DFT results

[HSE03] YGa₂InN₄ (I-4m2): calculated energy gap = 1.12 eV
[HSE] Cd₂SeTe, freestanding sheet (remark: doubtful: the step to a band edge, which was taken from another method's bands, may not hold here): calculated energy gap = 0.41 eV
[r²SCAN] NbAl (Cmme): calculated energy gap = 0.00 eV
[GGA-PBE] tantalum pentoxide (Pmmn), +2% biaxial (100) strain at constant perpendicular cell length: calculated energy gap = 2.48 eV [observed: unstrained Ta2O5 (phase not stated): band gap = 4.0 eV]
[DFT-LDA] Pb₂NbTiO₆ (P4/mmm), +2.4% (110) biaxial strain: calculated energy gap = 0.00 eV
[r2SCANh] K₄AgAuP₂ (C2/m), C2/m configuration, 33% heteroatomic pairs: calculated energy gap = 1.72 eV
[HSE06@PBE] GeSi₅N₈ (Pm): calculated energy gap = 5.63 eV
[PBE0@PBE] Cs₂Pb₂Cl₅Br (Cmmm): calculated energy gap = 3.29 eV
[GGA-PBE] Li2FeTe2 (P-4m2), spins alternating (110) planes: calculated energy gap = 0.00 eV
[GGA-PBE] Li₂NbBiO₆ (R3): calculated energy gap = 0.00 eV
[HSE] MoS2, sheet, -0.5% biaxial strain in its plane (remark: doubtful: the step to a band edge, which was taken from another method's bands, may not hold here): calculated energy gap = 0.00 eV
[HSE] strontium titanate (P6₃/mmc): calculated energy gap = 3.33 eV [observed: SrTiO3 (perovskite): band gap = 3.2 eV (approximate value)]
[PW91] Ag₃Bi₂SbSe₆ (P-3m1), shear strain of +3.6% between the [1-100] and [0001] directions: calculated energy gap = 0.00 eV
[GGA-PBEsol] CdZn₅S₆ (P3m1), +3% (0001) biaxial strain: calculated energy gap = 1.62 eV
[HSE06@PBE] Mg₂Cd₂HgSe₅ (P3m1): calculated energy gap = 0.99 eV
[LDA (VWN)] MoVS₄ (P-6m2), +0.5% (0001) biaxial strain: calculated energy gap = 0.00 eV
[r²SCAN] MgBi (P-6m2) (remark: doubtful: it relaxed to a cell whose proportions differ from the given one's by over 8%): calculated energy gap = 0.00 eV
[DFT-LDA] Ca₂BiTaO₆ (I4/m): calculated energy gap = 2.41 eV
[HSE06@PBE] zinc-blende AlP (F-43m): calculated energy gap = 2.35 eV [observed: band gap = 2.5 eV (300 K)]
[r²SCAN] olivine lithium iron phosphate, -2% (001) biaxial strain (remark: not the ground state): calculated energy gap = 1.10 eV
[DFT-LDA] alpha-magnesium orthosilicate, pressurized to 7.5 GPa: calculated energy gap = 5.14 eV [observed: Mg2SiO4 (forsterite, Pnma) at ambient pressure: band gap = 8.7 eV (300 K, normal-incidence specular reflectance)]
[HSEsol] LaLu₂ScO₆ (P3m1): calculated energy gap = 5.15 eV
[HSE03] InGa₃TeSe₃ (P3m1), shear strain of +3.6% between the [1-100] and [11-20] directions: calculated energy gap = 0.80 eV
[PBE0] Ag3AsS3 (R3c): calculated energy gap = 2.41 eV [observed: band gap = 2.0 eV (approximate)]